Simulation summary

| crystal | space group | case | functional | remark | result |
|---|---|---|---|---|---|
| Au13Cu2 | P-1, #2 | In incorporated on the Au sublattice (InAu) (site 6 of 7), 1 in 26 | SG4 | doubtful: it includes the strain energy of another functional's geometry | substitution energy -0.59 eV |
| TiTa5NiPt | Pmm2, #25 | - | EAM (force field) | - | transverse speed of sound in a polycrystal 1.643 km/s; elastic Debye temperature 213.4 K |